r2SCAN+U predicts that Mn15CrO24 [R-3] has a formation energy per atom of -2.04 eV/atom. r²SCAN predicts that Na2FeCl4 [Pbam] has a formation energy per atom of -1.67 eV/atom. r²SCAN gives KCdGaS3 [P2221] a formation energy per atom of -0.89 eV/atom. r2SCAN+D4 gives GaSiTe [R-3m] a formation energy per atom of -0.26 eV/atom.